Task: estimate the TASK result for an As-on-S substitution (site 1 of 2) in Cu2 Ga2 S3 Te1 [C2, no. 5] (1 in 12) (remark: doubtful).
Answer: total magnetization of the cell 0.325 μB and largest local magnetic moment (spin contribution) 0.055 μB

Q: What does LDA give for a Zn-on-Ge substitution (4-fold site) in Ga1 Ge3 Ni4 Sc2 [P-4m2, no. 115] (1 in 12) (remark: doubtful: it includes the strain energy of another functional's geometry)?
A: The energy of substitution is 0.7 eV.

Q: What does HSEsol give for a (010)-oriented surface of La2 O6 Sc1 Ti1 [P21/c, no. 14] (11.3 Å film) (remark: doubtful: this k-mesh is coarse for a metal)?
A: The ionization potential (IP) is 3.7 eV.

Task: estimate the HSE result for a (001)-oriented surface of Co1 P1 Te1 [P21/c, no. 14] (11.5 Å film) (remark: doubtful: it includes the strain energy of another functional's geometry).
Answer: surface formation energy 0.9 J/m^2

Task: estimate the r²SCAN+rVV10 result for Cr1 Ta8 [I4/mmm, no. 139].
Answer: V/N 17 Å3/atom

Task: estimate the WC result for C1 Mo2 N3 Nb2 [P2/m, no. 10] (remark: doubtful: it includes the strain energy of another functional's geometry).
Answer: E_form -1.0 eV per atom

Task: estimate the SevenNet-0+D3(BJ) (machine-learned potential) result for Zn2CdHgTe2Se2 [C2].
Answer: V/N 29 Å3/atom

Q: What does HSE give for a (100)-oriented surface of Al3 Cu4 Ir3 [P2/m, no. 10] (11.3 Å film) (remark: doubtful: it includes the strain energy of another functional's geometry)?
A: The surface formation energy is 1.9 J/m^2.